We ran r2SCAN meta-GGA on the (110) surface of tetragonal Pb3SnSe4 (lead tin selenide) [P4/mmm] (thickness t = 12.1 Å) and found that its surface formation energy is 0.12 J m⁻². We ran HSE06 hybrid DFT on the (11-20) surface of trigonal Nb4W2Mo3 intermetallic [P-3m1] (thickness t = 9.0 Å) (remark: doubtful: it includes the strain energy of another functional's geometry) and found that its surface formation energy is 2.98 J m⁻². When the (11-20) surface of trigonal SrMg2As2 (strontium magnesium arsenide) [P-3m1] (thickness t = 17.6 Å) is calculated with DFT (PBEsol), the surface formation energy is 0.85 J m⁻². When the (11-20) surface of trigonal SrMg2P2 (strontium magnesium phosphide) [P-3m1] (thickness t = 12.8 Å) is calculated with r2SCAN meta-GGA, the surface formation energy is 0.97 J m⁻². When the (10-10) surface of rhombohedral Sc2Au4ZnGa intermetallic [R-3m] (thickness t = 4.0 Å) is calculated with PET-OMAD-S (machine-learned potential), the surface formation energy is 1.25 J m⁻². We ran HSE06 hybrid DFT on the (010) surface of SbGaS2Te [Cc] (9.3 Å film) (remark: doubtful: it includes the strain energy of another functional's geometry) and found that its surface formation energy is 0.03 J m⁻². When the (100) surface of orthorhombic SrPtGa3 intermetallic [Cmcm] (thickness t = 6.3 Å) is calculated with DFT (PBEsol), the surface formation energy is 1.19 J m⁻². We ran PET-OMat-S (machine-learned potential) on the (100) surface of tetragonal YTi2Al4 intermetallic [I4/mmm] (thickness t = 3.4 Å) and found that its surface formation energy is 1.70 J m⁻². When the (100) surface of monoclinic Y3Ag8 intermetallic [C2/m] (thickness t = 9.1 Å) is calculated with HISS (remark: doubtful: it includes the strain energy of another functional's geometry), the surface formation energy is 1.09 J m⁻². As measured, Ga (Cmce) has a mean surface energy of 0.77 J/m² (293 K). We ran HSE06 hybrid DFT on the (010) surface of orthorhombic Ga [Cmcm] (thickness t = 12.0 Å) (remark: doubtful: it includes the strain energy of another functional's geometry) and found that its surface formation energy is 0.66 J m⁻². When the (100) surface of tetragonal MgGa2Al2 intermetallic [I4/mmm] (thickness t = 8.2 Å) is calculated with DFT (PBEsol), the surface formation energy is 0.87 J m⁻². We ran PET-OMat-S (machine-learned potential) on the (100) surface of InAl4N5 [I-4] (10.6 Å film) and found that its surface formation energy is 3.19 J m⁻². We ran HSE06 hybrid DFT on the (111) surface of L12 TiAl3 [Pm-3m] (11.4 Å film) (remark: doubtful: it includes the strain energy of another functional's geometry) and found that its surface formation energy is 1.01 J m⁻². We ran DFT (PBEsol) on the (10-10) surface of hexagonal CaCuBi intermetallic [P6_3mc] (thickness t = 4.0 Å) and found that its surface formation energy is 0.82 J m⁻². When the (100) surface of tetragonal Rh3Sn intermetallic [I4/mmm] (thickness t = 5.9 Å) is calculated with SevenNet-l3i5 (machine-learned potential), the surface formation energy is 1.56 J m⁻². When the (001) surface of tetragonal Fe2Pt2Ni3 intermetallic [I4/mmm] (thickness t = 12.4 Å) is calculated with BEEF-vdW (remark: doubtful: it includes the strain energy of another functional's geometry), the surface formation energy is 2.48 J m⁻². We ran r2SCAN meta-GGA on the (010) surface of monoclinic CsHSe [P2_1/m] (thickness t = 11.1 Å) and found that its surface formation energy is 0.17 J m⁻². We ran MACE-MPA-0 (machine-learned potential) on the (010) surface of orthorhombic WMoIrAg intermetallic [Pmm2] (thickness t = 11.2 Å) and found that its surface formation energy is 1.87 J m⁻². When the (101) surface of CoAg2Cu2 [I4/mmm] (8.1 Å film) is calculated with DFT (PBEsol), the surface formation energy is 1.61 J m⁻². When the (010) surface of InGaAl3Sb5 [Imm2] (6.6 Å film) is calculated with r2SCAN meta-GGA, the surface formation energy is 0.62 J m⁻². We ran DFT (PBEsol) on the (0001) surface of hexagonal VPt3 intermetallic [P6_3/mmc] (thickness t = 4.5 Å) and found that its surface formation energy is 1.91 J m⁻². We ran HISS on the (010) surface of Sc3GeTe2 [Fddd] (8.5 Å film) (remark: doubtful: it includes the strain energy of another functional's geometry) and found that its surface formation energy is 0.59 J m⁻². We ran PET-MAD-S 1.6+D3(BJ) (machine-learned potential) on the (10-10) surface of Ga3Al2SbN3As3 [P31m] (5.1 Å film) and found that its surface formation energy is 0.53 J m⁻². We ran PET-OMat-S (machine-learned potential) on the (100) surface of tetragonal Rb2PBr5 [I4mm] (thickness t = 11.6 Å) and found that its surface formation energy is 0.07 J m⁻².